Simulation summary

According to r2SCAN, Cu16Fe8IrSi7Se32 [C2] has a magnetic moment of 0.00 μB per atom.
According to HSE06, IrMgO₄ [P2/c] has a magnetic moment of 0.00 μB per atom.
According to r2SCANh, WCa₃₅N₁₂Te₁₈ [P1] has a magnetic moment of 0.00 μB per atom.
At the r2SCAN level, Bi₃LiSi₂O₉ [P2₁/c] shows a magnetic moment of 0.00 μB per atom.
According to r2SCAN, Sn₄Pd₆Na [P6̄m2] has a magnetic moment of 0.00 μB per atom.
At the r2SCAN+rVV10 level, ordered CdTe₀.₂₅S₀.₇₅ [I4̄2m] shows a magnetic moment of 0.00 μB per atom.
At the HSE06 level, TiAs₂O₇ [C2/c] shows a magnetic moment of 0.00 μB per atom.
According to r2SCAN, Co₃Ge₂Si [P1] has a magnetic moment of 0.00 μB per atom.
According to r2SCAN, Fe₄HoP₂ [P4₂/mnm] (remark: 4f moments left out) has a magnetic moment of 1.47 μB per atom.
According to r2SCAN, GaRuCoTi [F4̄3m] has a magnetic moment of 0.00 μB per atom.
At the HSE06 level, ReTi₇Pb₈O₂₄ [Pm3̄m] shows a magnetic moment of 0.00 μB per atom.
At the r2SCAN+D4 level, BSe [R3̄m] shows a magnetic moment of 0.00 μB per atom.
At the r2SCAN+D4 level, CdC₂N₂H₁₀Cl₄ [P2₁/c] shows a magnetic moment of 0.00 μB per atom.
At the r2SCAN level, Mn₂Nb₉Ge₈ [Pnma] shows a magnetic moment of 0.00 μB per atom.
According to r2SCAN, C14 Al₂Hf has a magnetic moment of 0.00 μB per atom.
At the r2SCAN level, Ir₃Co₄ [Immm] shows a magnetic moment of 0.00 μB per atom.